{"compound": "low-density amorphous InGaZnO₄ (5.53 g/cm³)", "system": "O atom (bonded to 2 Ga and 1 Zn at 1.87 to 1.94 Å), no defects, quench #4", "method": "r2SCAN", "remark": "such values missed their lab check; a learned potential made the glass", "quadrupole coupling C_Q of ¹⁷O [MHz]": 5.40, "field-gradient asymmetry η": 0.57}